Task: estimate the ωB97M-V//ωB97X-D3(BJ) result for the gas-phase electron-impact dissociative ionization e + Al₂Cl₆ → AlCl₃⁺ + AlCl₃ + 2e (remark: not checked against measurements).
Answer: thermochemical threshold E_th(0 K) 12.73 eV